Task: estimate the GGA-PBEsol result for Zr4MoW3Si4 (C2/m).
Answer: mean density of states in a window of roughly ±0.4 eV centred on E$_{F}$ 0.504 states/eV per atom

Q: What does BEEF-vdW give for aluminum incorporated on the antimony sublattice in Sb$_{3}$Sn (R$\bar{3}$m, rhombohedral) (sublattice concentration 1/24)?
A: The mean density of states in a window of roughly ±0.4 eV centred on E$_{F}$ is 0.386 states/eV per atom.

Q: What does optB88-vdW give for AlBa$_{2}$Te$_{4}$ (P2$_{1}$/m, monoclinic) (remark: doubtful)?
A: The mean density of states in a window of roughly ±0.4 eV centred on E$_{F}$ is 0.051 states/eV per atom.

Q: What does r2SCAN+D3(BJ) give for a neutral Al vacancy (site 1 of 2) in Ti2TaRu6Al3 (P-3m1) (36-atom cell)?
A: The mean density of states in a window of roughly ±0.4 eV centred on E$_{F}$ is 0.686 states/eV per atom.

Task: estimate the HSE result for C$_{8}$Hf$_{3}$NbTa$_{4}$ (Cm, monoclinic).
Answer: mean density of states in a window of roughly ±0.4 eV centred on E$_{F}$ 0.234 states/eV per atom

Task: estimate the SOGGA result for MgNiRh$_{2}$ (I$\bar{4}$m2, tetragonal) (remark: doubtful: the average over energy may be far from the value at the Fermi level itself, and can even change the other way).
Answer: mean density of states in a window of roughly ±0.4 eV centred on E$_{F}$ 1.099 states/eV per atom

Q: What does r2SCAN+SOC give for a neutral Pt vacancy (5-fold site) in CaPt2ZnSi (P4/nmm) (30-atom cell)?
A: The mean density of states in a window of roughly ±0.4 eV centred on E$_{F}$ is 0.459 states/eV per atom.

Q: What does r2SCAN+rVV10 give for CaMg2Au2 (P2/m)?
A: The mean density of states in a window of roughly ±0.4 eV centred on E$_{F}$ is 0.428 states/eV per atom.

Q: What does OFR2 give for C$_{7}$Hf$_{3}$Ta$_{4}$ (R$\bar{3}$m, rhombohedral)?
A: The mean density of states in a window of roughly ±0.4 eV centred on E$_{F}$ is 0.245 states/eV per atom.

Task: estimate the r2SCAN+SOC result for tin incorporated on the indium sublattice in In$_{3}$Sc$_{10}$Te$_{3}$ (P$\bar{6}$2m, hexagonal) (sublattice concentration 1/6).
Answer: mean density of states in a window of roughly ±0.4 eV centred on E$_{F}$ 0.778 states/eV per atom

Task: estimate the r2SCAN+rVV10 result for sulfur incorporated on the selenium sublattice (site 2 of 4) in Mo$_{3}$Se$_{8}$V (Pmm2, orthorhombic) (12.5% S doping).
Answer: mean density of states in a window of roughly ±0.4 eV centred on E$_{F}$ 0.328 states/eV per atom

Task: estimate the r2SCAN+rVV10 result for C substituting for N (site 5 of 8) in W2Mo5CrN8 (P3m1) (12.5% C).
Answer: mean density of states in a window of roughly ±0.4 eV centred on E$_{F}$ 0.421 states/eV per atom

Q: What does r²SCAN give for oxygen incorporated on the fluorine sublattice in FPb$_{3}$Sr$_{5}$ (Fmmm, orthorhombic) (sublattice concentration 1/4)?
A: The mean density of states in a window of roughly ±0.4 eV centred on E$_{F}$ is 0.586 states/eV per atom.

Q: What does TM give for zirconium incorporated on the titanium sublattice (7-fold site) in Te$_{4}$Ti$_{5}$ (I4/m, tetragonal) (sublattice concentration 1/15)?
A: The mean density of states in a window of roughly ±0.4 eV centred on E$_{F}$ is 0.885 states/eV per atom.

Q: What does r²SCAN give for cadmium incorporated on the zinc sublattice in Ge$_{2}$Rh$_{4}$Zn (P4/mmm, tetragonal) (sublattice concentration 1/4)?
A: The mean density of states in a window of roughly ±0.4 eV centred on E$_{F}$ is 0.349 states/eV per atom.

Q: What does GGA-PBEsol give for Pt substituting for Ir in IrCo5Al2 (Amm2) (1 in 4)?
A: The mean density of states in a window of roughly ±0.4 eV centred on E$_{F}$ is 1.261 states/eV per atom, the spin polarisation of the electronic states near the Fermi level is -60.53 % and the maximum local spin moment is 1.411 μ_B.

Q: What does HSE give for a neutral interstitial oxygen atom in MoTa$_{14}$W (P4/mmm, tetragonal) (32-atom simulation cell)?
A: The mean density of states in a window of roughly ±0.4 eV centred on E$_{F}$ is 0.876 states/eV per atom.

Task: estimate the r2SCAN+SOC result for Al$_{2}$Au$_{2}$BaMg (P$\bar{3}$m1, trigonal).
Answer: mean density of states in a window of roughly ±0.4 eV centred on E$_{F}$ 0.393 states/eV per atom

Task: estimate the GGA-PBEsol result for W substituting for Ti (14-fold site) in Ti2Ni2Cu2InAl (P-4m2) (1 in 8).
Answer: mean density of states in a window of roughly ±0.4 eV centred on E$_{F}$ 0.440 states/eV per atom

Task: estimate the BEEF-vdW result for zinc incorporated on the ruthenium sublattice in ruthenium monoboride (P$\bar{6}$m2, hexagonal) (5.56% Zn doping).
Answer: mean density of states in a window of roughly ±0.4 eV centred on E$_{F}$ 0.344 states/eV per atom

Task: estimate the r²SCAN result for Ba$_{3}$Ir$_{4}$Sr (Pm, monoclinic).
Answer: mean density of states in a window of roughly ±0.4 eV centred on E$_{F}$ 0.510 states/eV per atom and energy relative to the composition-weighted average of BaIr and SrIr in their Pnma forms 3.972 meV atom⁻¹

Q: What does TM give for tin incorporated on the palladium sublattice in Pd$_{2}$Ta (Immm, orthorhombic) (sublattice concentration 1/18)?
A: The mean density of states in a window of roughly ±0.4 eV centred on E$_{F}$ is 0.539 states/eV per atom.

Task: estimate the GGA-PBEsol result for Zn substituting for Al in Mg2RhAl4Ge2 (C2/m) (1 in 16).
Answer: mean density of states in a window of roughly ±0.4 eV centred on E$_{F}$ 0.220 states/eV per atom

Q: What does vdW-DF-cx give for Ti substituting for V (site 6 of 6) in MgV2O4 (P3m1) (1 in 12)?
A: The mean density of states in a window of roughly ±0.4 eV centred on E$_{F}$ is 0.549 states/eV per atom, the spin polarisation of the electronic states near the Fermi level is 81.78 %, the net spin magnetisation per cell is 22.76 μ_B and the maximum local spin moment is 2.001 μ_B.